{"compound": "amorphous form of InGaZnO4", "system": "O atom (bonded to 2 In and 1 Ga; 3.58 Å from the defect) at an O vacancy (charge +2; the missing O was bonded to 2 In and 1 Zn; nearest metals In at 1.9 Å, In at 2.3 Å, Zn at 2.4 Å, Ga at 3.4 Å and Ga at 3.5 Å)", "method": "HSE06 on r2SCAN geometries", "remark": "such values missed their lab check; a learned potential made the glass; includes a lasting rearrangement of the glass", "¹⁷O QCC (C_Q) [MHz]": 5.44}
{"compound": "In-Ga-Zn oxide (amorphous, 4:2:3 metal atomic ratio)", "system": "O atom (bonded to 1 In, 1 Ga and 1 Zn at 1.80 to 2.08 Å), quenched structure 2, no defects", "method": "r2SCAN with semicore states", "remark": "such values missed their lab check; a learned potential made the glass", "¹⁷O QCC (C_Q) [MHz]": 4.24}